Computed values

tetradymite-type Sb$_2$SeTe$_2$, +2.25% uniaxial strain along [11-20] by SevenNet-0+D3(BJ) (machine-learned potential) → E$_{strained}$ − E$_{unstrained}$ 1.602 meV atom⁻¹, uniaxial normal stress (compression negative) 0.778 GPa
La2PbTiO6 in R-3, +1.2% biaxial strain in the (0001) plane by MACE-MPA-0+D3(BJ) (machine-learned potential) → E$_{strained}$ − E$_{unstrained}$ 4.186 meV atom⁻¹, average of the two in-plane principal stresses (tension taken as positive) 3.692 GPa
MoReS$_4$, ultrathin sheet, +0.75% biaxial strain in its plane by MACE-MPA-0 (machine-learned potential) → E$_{strained}$ − E$_{unstrained}$ 2.126 meV atom⁻¹, average in-plane stress σ$_{2D}$ (+ tensile, − compressive) 1.482 N/m
4H-zinc monosulfide, -2.25% biaxial strain in the (0001) plane by Stillinger-Weber (force field) → E$_{strained}$ − E$_{unstrained}$ 8.619 meV atom⁻¹, average of the two in-plane principal stresses (tension taken as positive) -3.665 GPa
V$_2$O$_5$ (divanadium pentoxide), ultrathin sheet, +1.5% uniaxial strain along a shortest lattice vector by DFT-r2SCAN → E$_{strained}$ − E$_{unstrained}$ 1.280 meV atom⁻¹, uniaxial membrane stress (negative in compression) 0.958 N/m
chalcopyrite AISe, -1% biaxial strain in the (001) plane by DFT-PBEsol → E$_{strained}$ − E$_{unstrained}$ 0.728 meV atom⁻¹, average of the two in-plane principal stresses (tension taken as positive) -0.430 GPa
ordered Sn$_{0.5}$Si$_{0.5}$O$_2$ in Cmmm, no. 65, +1% biaxial strain in the (010) plane, other dimensions held by rigid-ion Morse (force field) → E$_{strained}$ − E$_{unstrained}$ 4.405 meV atom⁻¹, average of the two in-plane principal stresses (tension taken as positive) 6.837 GPa
InCu$_7$O$_4$ in C2/m, no. 12, +1.5% biaxial strain in the (001) plane by DFT-r2SCAN → E$_{strained}$ − E$_{unstrained}$ 0.753 meV atom⁻¹, average of the two in-plane principal stresses (tension taken as positive) 0.758 GPa